| Formula | Space group | Theory | Result |
|---|---|---|---|
| C7H12Cl6N6O6 | C2 | HSE06 | calculated least direct gap 5.49 eV; calculated band gap with spin-orbit coupling 5.45 eV |
| Li4RuSbO6 | C2 | HSE06 | sizes of the largest moments within atomic spheres (Ru) 0.64 μB |